## a single Cu adatom on Cu(100)
transition-state theory on RPBE with r2SCAN+rVV10's prefactor results
remark: the same calculation in r2SCAN+rVV10 missed its lab check on barriers; the prefactor is assumed, and may be tenfold off
per-path rate constant for adatom exchange with a surface atom at 25 °C: 0.36 s⁻¹
per-path rate constant for adatom exchange with a surface atom at 100 °C: 150 s⁻¹
per-path rate constant for adatom exchange with a surface atom at 250 °C: 140000 s⁻¹
per-path rate constant for adatom exchange with a surface atom at 400 °C: 6.3e+06 s⁻¹

## single adatom of Mo on W(110) with one quarter of its top-layer sites taken by Pt
transition-state theory on r2SCAN+rVV10 results
remark: not checked against measurements; the added element's arrangement is assumed; the prefactor is assumed, and may be tenfold off
per-path rate constant for adatom exchange with a surface atom at 25 °C: 5.2e-08 s⁻¹
per-path rate constant for adatom exchange with a surface atom at 100 °C: 0.00049 s⁻¹
per-path rate constant for adatom exchange with a surface atom at 250 °C: 16 s⁻¹
per-path rate constant for adatom exchange with a surface atom at 400 °C: 5200 s⁻¹

## single adatom of Ru on Ta(110) with one quarter of its top-layer sites taken by Sb
transition-state theory on PBEsol with r2SCAN+rVV10's prefactor results
remark: not checked against measurements; probably depends on the cell's size; the added element's arrangement is assumed; the prefactor is assumed, and may be tenfold off
per-path rate constant for adatom exchange with a surface atom at 25 °C: 44000 s⁻¹
per-path rate constant for adatom exchange with a surface atom at 100 °C: 1.6e+06 s⁻¹
per-path rate constant for adatom exchange with a surface atom at 250 °C: 1e+08 s⁻¹
per-path rate constant for adatom exchange with a surface atom at 400 °C: 9.8e+08 s⁻¹

## isolated Cu adatom on a pseudomorphic Ag monolayer on Mo(110)
transition-state theory on PBEsol with r2SCAN+rVV10's prefactor results
remark: not checked against measurements; the clean slab's structure differs between functionals; the added element's arrangement is assumed; the prefactor is assumed, and may be tenfold off
per-path rate constant for adatom exchange with a surface atom at 25 °C: 0.00036 s⁻¹
per-path rate constant for adatom exchange with a surface atom at 100 °C: 0.54 s⁻¹
per-path rate constant for adatom exchange with a surface atom at 250 °C: 2200 s⁻¹
per-path rate constant for adatom exchange with a surface atom at 400 °C: 230000 s⁻¹